* hydroxylated monoclinic HfO2(-111) with 2.3 terminal and 2.3 bridging OH/nm², reaction O-H* + HfBr4 → O-HfBr3* + HBr (first ligand exchange), A = 1.31 nm² per surface cell: transition-state theory on r2SCAN+rVV10 (remark: this method missed its lab check on barriers; a lower path may exist; other bonds change too; the products lie above the transition state) log10 of the rate constant of crossing the barrier in s⁻¹ (from the adsorbed state, 100 °C) 2.9, log10 of the rate constant of crossing the barrier in s⁻¹ (from the adsorbed state, 200 °C) 5.0, log10 of the rate constant of crossing the barrier in s⁻¹ (from the adsorbed state, 300 °C) 6.3, log10 of the rate constant of crossing the barrier in s⁻¹ (from the adsorbed state, 400 °C) 7.2
* amorphous indium gallium zinc oxide with an atomic ratio of In:Ga:Zn = 2:2:1, O atom (bonded to 1 In and 2 Ga; 3.81 Å from the defect) at interstitial H (charge +1; as a hydroxyl; nearest metals Ga at 2.4 Å, In at 2.5 Å, Ga at 2.5 Å, Zn at 2.6 Å and Ga at 2.9 Å): r2SCAN (remark: such values missed their lab check; a learned potential made the glass) quadrupole coupling C_Q of ¹⁷O 4.09 MHz, field-gradient asymmetry η 0.40